Calculated properties

[r²SCAN] amorphous 10:1:1 indium-gallium-zinc oxide, O atom (bonded to 3 In; 3.86 Å from the defect) at an O vacancy holding one H (charge +1; as H on metal; the missing O was bonded to 3 In and 1 Zn; nearest metals In at 2.1 Å, In at 2.2 Å, Zn at 2.4 Å, In at 2.8 Å and In at 3.4 Å) (remark: such values missed their lab check; a learned potential made the glass; the sign means little, as η is near 1): nuclear quadrupole coupling constant C_Q of ¹⁷O = -4.53 MHz, asymmetry ηQ of the quadrupole coupling tensor = 0.97
[r²SCAN] amorphous ternary oxide containing indium and gallium in a mole ratio of 1 to 2, O atom (bonded to 2 In and 2 Ga; 3.51 Å from the defect) at interstitial H (charge -1; as a hydroxyl; nearest metals In at 2.4 Å, In at 2.7 Å, In at 2.7 Å, In at 2.8 Å and In at 3.0 Å) (remark: such values missed their lab check; a learned potential made the glass; it may ionize in a larger cell; metals trap two of the electrons, and in HSE06 such forms are almost never as stable as charge +1; includes a lasting rearrangement of the glass): nuclear quadrupole coupling constant C_Q of ¹⁷O = 1.67 MHz, asymmetry ηQ of the quadrupole coupling tensor = 0.43